Relaxed structures from a DFT study of the In vacancy at the P core of the 30° Shockley partial in InP (F-43m)

They can include metastable forms and reference structures, such as a clean host or a free molecule. Learned potentials proposed many of the starting structures, and made any amorphous part.

The defect in the dipole's cell (In287P288, charge +1), relaxed in r2SCAN:
575
Lattice="22.3452 -20.4671 0.9988 21.172 20.4671 -0.9253 0 0 16.707" pbc="T T T"
P 13.004 9.76 -0.419
In 27.547 7.234 -0.252
In 15.43 10.612 -0.283
In 29.918 10.677 -0.33
P 15.466 13.178 -0.257
P 17.861 6.322 -0.237
P 25.143 6.375 -0.194
In 20.283 7.191 -0.196
P 20.272 9.754 -0.21
P 27.524 9.791 -0.25
In 22.687 10.614 -0.202
P 22.698 13.174 -0.16
In 17.89 14.034 -0.175
In 25.106 14.032 -0.19
In 25.208 3.82 -0.136
P 17.966 16.595 -0.081
P 25.14 16.586 -0.104
In 20.393 17.467 -0.055
In 22.918 0.41 0.022
In 15.441 0.285 0.093
P 18.276 -3.819 0.223
In 20.687 -2.991 0.18
In 27.997 -2.993 0.235
P 15.943 -7.2 0.367
P 32.969 -3.754 0.371
In 11.2 -6.487 0.515
In 32.947 -6.344 0.48
P 11.275 -3.96 0.537
In 13.541 -2.742 0.481
P 8.762 -7.245 0.639
In 6.361 -3.01 0.755
In 35.412 -2.966 0.836
P 6.453 -0.455 0.894
In 4.113 0.459 1.001
P 42.963 -0.44 1.1
In 40.573 0.432 1.163
P 4.433 2.997 1.232
P 35.653 -0.417 1.263
In 6.895 3.808 1.271
P 6.938 6.366 1.397
In 35.959 3.92 1.511
P 11.962 2.705 1.614
P 35.97 6.463 1.561
In 9.397 7.122 1.556
In 11.793 10.644 1.649
P 10.032 -0.644 1.707
P 33.543 3.157 1.718
P 14.237 6.352 1.742
In 31.138 7.299 1.707
P 31.128 9.842 1.741
In 14.279 3.797 1.823
P 28.757 6.394 1.833
In 16.66 7.203 1.84
P 16.65 9.765 1.814
In 26.306 10.625 1.845
In 12.477 0.122 1.877
P 19.16 2.958 1.947
In 28.805 3.838 1.887
P 21.512 6.364 1.899
In 23.924 7.216 1.892
P 23.899 9.772 1.884
In 19.07 10.619 1.875
P 19.091 13.18 1.915
P 26.304 13.178 1.885
In 21.507 14.039 1.936
P 26.417 2.965 1.958
In 21.576 3.809 1.963
P 21.569 16.598 2.03
In 23.983 17.466 2.005
P 31.302 -0.455 2.05
P 24.161 -0.447 2.106
In 19.273 0.41 2.103
In 26.56 0.412 2.074
In 21.947 -16.616 2.246
P 16.856 -0.448 2.15
In 33.541 0.677 2.151
P 19.534 -17.474 2.295
P 22.006 -14.057 2.337
In 24.426 -13.212 2.335
In 21.992 -6.392 2.347
P 21.923 -3.837 2.271
In 17.096 -2.988 2.338
In 24.336 -2.998 2.272
In 17.205 -13.168 2.4
P 24.444 -10.652 2.373
P 17.194 -10.614 2.437
In 19.608 -9.784 2.384
In 26.868 -9.815 2.408
P 26.857 -7.253 2.385
P 19.578 -7.229 2.372
P 29.238 -3.846 2.359
In 31.662 -2.985 2.411
P 31.741 -10.75 2.534
In 14.74 -6.391 2.473
In 29.282 -6.413 2.454
P 14.707 -3.836 2.474
In 9.957 -3.094 2.525
In 12.368 -9.802 2.578
P 12.35 -7.254 2.633
P 34.163 -7.241 2.593
In 7.533 -6.437 2.735
In 36.597 -6.42 2.819
P 7.558 -3.894 2.801
In 7.873 0.403 2.849
P 36.659 -3.853 2.909
In 39.108 -3.015 3.011
P 2.984 -0.441 3.095
P 39.366 -0.46 3.233
In 0.596 0.436 3.156
In 36.999 0.415 3.323
P 8.148 2.913 3.357
P 37.111 2.985 3.567
In 10.639 3.597 3.636
P 10.611 6.213 3.667
In 34.773 7.286 3.67
In 32.34 4.006 3.81
P 32.342 6.526 3.801
In 12.996 7.186 3.811
P 13.006 9.763 3.757
In 29.92 10.659 3.844
P 15.524 2.948 3.946
P 17.885 6.365 3.942
In 27.544 7.239 3.923
P 27.52 9.791 3.925
In 15.429 10.62 3.891
P 15.456 13.188 3.921
P 30.011 2.983 3.972
In 17.939 3.808 4.022
In 25.203 3.819 4.038
P 25.143 6.374 3.978
In 20.303 7.216 3.983
P 20.285 9.774 3.966
In 22.698 10.629 3.976
P 22.713 13.189 4.015
In 17.882 14.034 4.005
In 25.123 14.048 3.985
In 30.089 0.418 4.132
P 22.802 2.964 4.057
P 17.944 16.595 4.106
P 25.187 16.609 4.07
In 20.368 17.463 4.124
P 27.723 -0.463 4.2
P 20.543 -0.441 4.183
In 22.943 0.412 4.178
P 23.14 -17.473 4.331
In 25.566 -16.618 4.325
P 13.238 -0.471 4.324
In 15.653 0.399 4.25
In 18.339 -16.605 4.395
P 25.634 -14.06 4.424
In 20.8 -13.199 4.432
P 23.203 -7.242 4.444
P 25.56 -3.85 4.381
P 18.321 -3.842 4.409
In 20.717 -2.989 4.357
In 27.981 -3.009 4.422
P 18.385 -14.043 4.481
In 28.064 -13.224 4.474
P 28.092 -10.66 4.504
P 20.807 -10.64 4.472
In 15.996 -9.782 4.544
In 23.226 -9.8 4.459
P 15.967 -7.232 4.548
In 18.374 -6.394 4.469
In 25.625 -6.408 4.462
P 13.596 -10.641 4.634
In 30.528 -9.836 4.598
P 30.533 -7.254 4.557
P 32.983 -3.76 4.554
In 13.493 -2.995 4.554
In 11.112 -6.356 4.703
In 32.95 -6.351 4.656
P 11.067 -3.776 4.725
P 8.732 -7.26 4.814
In 6.432 -3.006 4.923
In 35.443 -2.999 5
P 6.724 -0.447 5.012
In 4.287 0.423 5.139
P 42.88 -0.442 5.285
In 33.543 0.671 5.313
P 35.785 -0.463 5.413
In 40.496 0.439 5.364
P 4.452 2.979 5.4
In 6.893 3.811 5.435
P 6.939 6.371 5.56
In 35.966 3.919 5.673
P 35.971 6.462 5.749
In 9.382 7.165 5.716
In 11.797 10.657 5.822
P 11.851 2.865 5.861
P 33.558 3.135 5.857
P 14.233 6.351 5.924
In 31.131 7.304 5.911
P 31.125 9.842 5.924
In 14.277 3.787 6
In 28.791 3.843 6.047
P 28.75 6.396 6.007
In 16.658 7.213 6.015
P 16.651 9.774 5.989
In 26.308 10.621 6.023
P 19.193 2.973 6.117
P 26.406 2.964 6.132
In 21.601 3.821 6.141
P 21.527 6.374 6.075
In 23.937 7.221 6.069
P 23.902 9.775 6.061
In 19.073 10.624 6.051
P 19.095 13.184 6.088
P 26.296 13.173 6.067
In 21.51 14.043 6.108
P 31.421 -0.41 6.198
P 21.571 16.602 6.195
In 23.983 17.476 6.165
P 24.133 -0.451 6.292
P 16.98 -0.441 6.287
In 19.367 0.424 6.268
In 26.522 0.41 6.275
In 21.932 -16.61 6.425
P 19.515 -17.469 6.476
P 22 -14.052 6.515
In 24.42 -13.201 6.511
P 24.444 -10.643 6.549
In 21.988 -6.394 6.532
P 21.92 -3.839 6.462
P 29.252 -3.833 6.534
In 17.105 -2.989 6.484
In 24.332 -3 6.458
In 12.099 0.385 6.5
In 17.204 -13.166 6.587
P 17.19 -10.611 6.638
In 19.606 -9.786 6.571
In 26.87 -9.807 6.586
P 19.574 -7.232 6.566
P 26.862 -7.244 6.561
In 14.757 -6.412 6.647
In 29.291 -6.404 6.629
P 14.72 -3.864 6.606
In 31.676 -2.951 6.584
P 31.738 -10.719 6.704
In 12.371 -9.818 6.72
P 12.358 -7.274 6.727
P 34.163 -7.233 6.773
In 7.524 -6.453 6.92
In 9.925 -3.109 6.935
In 36.595 -6.405 7.005
P 7.526 -3.909 7.015
P 36.642 -3.838 7.113
In 39.087 -2.995 7.198
P 2.997 -0.429 7.193
In 7.674 0.439 7.231
In 0.604 0.436 7.277
P 39.279 -0.435 7.437
In 36.89 0.471 7.577
P 8.085 2.961 7.555
P 9.93 -0.629 7.726
P 37.091 3.021 7.759
In 10.549 3.759 7.844
P 10.578 6.329 7.859
In 34.758 7.301 7.855
P 13.01 9.789 7.934
In 32.344 3.914 7.976
P 32.35 6.464 7.969
In 12.999 7.217 7.982
In 29.907 10.648 8.025
P 15.565 2.981 8.114
P 29.986 3.001 8.138
P 17.901 6.391 8.115
In 27.546 7.225 8.109
P 20.288 9.785 8.144
P 27.513 9.778 8.105
In 15.436 10.634 8.066
P 15.467 13.198 8.094
P 22.814 2.965 8.241
In 17.978 3.84 8.184
In 25.215 3.819 8.224
P 25.144 6.373 8.161
In 20.319 7.23 8.158
In 22.701 10.63 8.154
P 22.701 13.186 8.194
In 17.893 14.045 8.177
In 25.107 14.036 8.165
P 25.129 16.59 8.248
In 30.147 0.456 8.25
P 17.964 16.605 8.271
In 20.39 17.472 8.299
P 13.522 -0.476 8.448
P 20.545 -0.433 8.392
P 27.762 -0.447 8.353
In 22.946 0.412 8.38
In 15.859 0.452 8.375
P 23.139 -17.474 8.497
In 25.564 -16.617 8.486
In 20.7 -2.984 8.541
In 18.33 -16.6 8.582
P 25.636 -14.06 8.591
In 20.8 -13.198 8.614
In 28.067 -13.229 8.646
In 23.23 -9.798 8.64
P 23.208 -7.239 8.624
In 25.629 -6.403 8.641
P 18.291 -3.827 8.592
P 25.568 -3.843 8.56
In 27.988 -2.995 8.596
P 18.385 -14.039 8.666
P 28.094 -10.664 8.68
P 20.813 -10.64 8.655
In 15.976 -9.763 8.739
P 30.532 -7.25 8.736
In 18.356 -6.382 8.654
P 32.975 -3.755 8.731
In 13.541 -3.022 8.698
P 13.569 -10.611 8.822
In 30.525 -9.829 8.778
P 15.939 -7.203 8.762
In 32.948 -6.341 8.834
In 11.174 -6.557 8.863
P 11.223 -4.042 8.878
P 8.737 -7.28 8.989
In 6.347 -3.009 9.106
In 35.416 -2.932 9.196
P 6.39 -0.447 9.231
In 4.057 0.464 9.35
P 42.946 -0.434 9.451
In 40.549 0.431 9.509
P 35.609 -0.392 9.614
P 4.404 3 9.588
In 6.853 3.829 9.632
P 6.923 6.384 9.756
In 35.925 3.907 9.876
P 35.967 6.456 9.923
In 9.361 7.196 9.933
P 9.972 -0.623 9.969
P 11.898 2.98 9.958
In 11.798 10.663 10.006
P 33.522 3.132 10.051
P 14.254 6.402 10.091
In 31.144 7.299 10.07
P 31.132 9.845 10.098
In 14.318 3.852 10.156
P 28.762 6.39 10.191
In 16.679 7.241 10.189
P 16.659 9.797 10.166
P 23.909 9.783 10.24
In 19.081 10.64 10.23
In 26.316 10.634 10.202
P 26.311 13.188 10.239
P 19.198 2.982 10.293
P 26.422 2.965 10.318
In 21.607 3.828 10.318
In 28.817 3.831 10.258
P 21.532 6.381 10.254
In 23.942 7.228 10.251
P 19.096 13.198 10.27
In 21.513 14.049 10.292
P 31.262 -0.459 10.35
In 26.557 0.41 10.443
In 12.216 0.49 10.384
P 21.572 16.607 10.384
In 23.987 17.471 10.366
P 16.97 -0.417 10.516
P 24.153 -0.443 10.484
In 19.368 0.435 10.484
P 19.525 -17.476 10.648
In 21.938 -16.617 10.6
P 21.918 -3.832 10.638
In 24.334 -2.995 10.634
P 22.006 -14.059 10.69
In 24.426 -13.215 10.689
P 24.446 -10.655 10.726
In 19.605 -9.781 10.746
P 26.856 -7.256 10.738
P 19.572 -7.224 10.741
In 21.988 -6.389 10.708
P 29.231 -3.855 10.713
In 17.092 -2.967 10.679
In 33.505 0.663 10.681
In 17.196 -13.161 10.768
P 17.188 -10.603 10.817
In 26.87 -9.817 10.764
In 29.281 -6.417 10.809
In 31.646 -2.965 10.754
P 31.731 -10.696 10.897
In 12.371 -9.786 10.942
In 14.73 -6.33 10.86
P 14.672 -3.754 10.862
In 9.967 -3.077 10.855
P 12.348 -7.233 10.998
P 34.165 -7.226 10.95
In 7.538 -6.425 11.085
P 7.567 -3.875 11.145
In 36.599 -6.403 11.174
In 7.818 0.415 11.164
P 36.659 -3.84 11.265
In 39.107 -3.007 11.367
P 2.98 -0.437 11.466
In 0.588 0.434 11.514
P 39.366 -0.455 11.587
In 36.979 0.384 11.687
P 8.12 2.92 11.7
P 37.098 2.968 11.921
In 10.567 3.722 11.975
P 10.59 6.298 12.045
In 34.773 7.298 12.028
P 13.008 9.78 12.115
In 32.376 3.997 12.169
P 32.348 6.526 12.16
In 13.004 7.207 12.163
In 15.433 10.631 12.248
In 29.931 10.681 12.199
P 15.555 3.005 12.28
P 30.037 2.969 12.328
P 17.899 6.393 12.291
P 25.153 6.378 12.339
In 20.318 7.233 12.335
In 27.556 7.245 12.281
P 20.293 9.789 12.32
P 27.532 9.802 12.282
In 22.708 10.64 12.331
P 15.458 13.196 12.275
In 25.134 14.058 12.343
P 22.808 2.968 12.422
In 17.977 3.842 12.358
In 25.213 3.82 12.4
P 22.723 13.199 12.37
In 17.884 14.04 12.362
P 25.207 16.617 12.424
In 30.118 0.39 12.48
P 17.947 16.6 12.462
In 20.371 17.465 12.482
P 27.732 -0.461 12.562
P 20.528 -0.427 12.605
P 13.227 -0.22 12.646
In 22.941 0.416 12.568
In 15.731 0.475 12.555
P 23.132 -17.475 12.685
In 18.319 -16.615 12.748
In 25.556 -16.618 12.689
P 25.561 -3.852 12.738
In 20.706 -2.979 12.72
P 18.388 -14.052 12.833
P 25.632 -14.06 12.782
In 20.8 -13.203 12.786
In 28.06 -13.222 12.843
P 20.812 -10.644 12.827
In 23.229 -9.803 12.813
P 23.207 -7.245 12.798
In 18.364 -6.373 12.832
In 25.628 -6.41 12.817
P 18.298 -3.818 12.768
In 27.981 -3.007 12.776
P 28.094 -10.658 12.864
In 15.985 -9.733 12.915
P 15.941 -7.166 12.943
P 30.536 -7.243 12.918
P 32.988 -3.739 12.899
In 13.428 -2.842 12.933
P 13.597 -10.624 12.996
In 30.525 -9.822 12.975
In 32.952 -6.328 13.01
In 11.111 -6.288 13.053
P 11.039 -3.687 13.091
P 8.743 -7.23 13.167
In 6.456 -2.996 13.286
In 35.455 -2.977 13.365
P 6.767 -0.442 13.375
In 4.319 0.419 13.502
In 33.589 0.656 13.496
P 42.889 -0.442 13.649
In 40.502 0.433 13.719
P 35.835 -0.471 13.82
P 4.455 2.976 13.757
In 6.897 3.797 13.807
P 6.94 6.361 13.923
In 35.955 3.914 14.025
P 11.917 2.776 14.085
P 35.978 6.461 14.099
In 9.379 7.158 14.126
P 33.571 3.107 14.223
In 11.794 10.656 14.185
P 14.233 6.353 14.276
In 31.142 7.313 14.266
P 16.65 9.769 14.343
P 31.134 9.858 14.28
In 14.312 3.792 14.353
In 28.814 3.837 14.393
P 21.52 6.368 14.43
P 28.762 6.397 14.364
In 16.66 7.207 14.371
In 23.932 7.221 14.424
P 23.907 9.777 14.416
In 19.072 10.622 14.407
In 26.315 10.634 14.378
P 19.097 13.182 14.443
P 26.317 13.188 14.423
P 12.472 0.687 14.507
P 19.165 2.968 14.473
P 26.422 2.967 14.493
In 21.585 3.812 14.499
In 21.513 14.043 14.463
P 21.581 16.602 14.549
In 23.997 17.475 14.52
P 31.474 -0.386 14.558
In 26.547 0.412 14.64
P 16.813 -0.415 14.716
P 24.151 -0.447 14.667
In 19.26 0.422 14.669
P 19.515 -17.474 14.825
In 21.93 -16.615 14.781
P 21.92 -3.837 14.814
In 17.069 -2.96 14.832
In 24.334 -2.999 14.812
P 22.002 -14.056 14.868
In 17.207 -13.165 14.932
In 24.42 -13.204 14.869
P 24.447 -10.646 14.903
In 19.611 -9.781 14.921
In 26.872 -9.808 14.945
P 19.577 -7.226 14.914
P 26.867 -7.245 14.916
In 21.992 -6.393 14.882
P 29.26 -3.831 14.885
In 31.677 -2.919 14.922
P 17.197 -10.609 14.978
In 29.293 -6.398 14.986
In 14.713 -6.285 15.032
P 14.635 -3.684 15.027
P 31.737 -10.725 15.079
In 12.373 -9.78 15.073
P 12.349 -7.225 15.077
P 34.161 -7.232 15.126
In 7.545 -6.414 15.279
In 9.955 -2.944 15.341
In 36.595 -6.415 15.363
P 7.577 -3.871 15.377
P 36.65 -3.852 15.468
In 39.091 -2.997 15.556
P 3.028 -0.431 15.557
In 0.629 0.434 15.636
In 7.801 0.376 15.61
P 39.315 -0.441 15.81
In 36.934 0.468 15.922
P 8.12 2.923 15.899
P 37.104 3.019 16.107
P 10.117 -0.509 16.182
In 10.63 3.548 16.213
P 10.611 6.181 16.201
In 34.762 7.306 16.194
In 32.365 3.911 16.307
P 32.358 6.463 16.328
In 12.987 7.183 16.343
P 15.472 2.862 16.482
P 30.005 3.003 16.499
In 17.907 3.752 16.548
In 30.196 0.46 16.594
P 22.802 2.963 16.596
P 20.508 -0.439 16.745
P 27.806 -0.441 16.719
In 25.574 -16.623 16.846
P 23.147 -17.476 16.852
In 18.34 -16.604 16.932
P 25.636 -14.064 16.948
P 25.577 -3.842 16.911
P 18.392 -14.043 17.009
In 20.804 -13.199 16.965
In 28.068 -13.238 17.007
P 28.094 -10.67 17.038
P 20.817 -10.641 17.002
In 23.233 -9.798 16.991
P 23.214 -7.24 16.973
In 18.359 -6.373 16.999
In 25.634 -6.401 16.991
In 15.978 -9.761 17.067
In 30.526 -9.834 17.147
P 30.531 -7.253 17.094
P 13.57 -10.605 17.164
